NbTiMoS₆ (niobium titanium molybdenum sulfide) in P3m1, biaxially strained by +1% in the (0001) plane | optB86b-vdW | calculated band gap 0.00 eV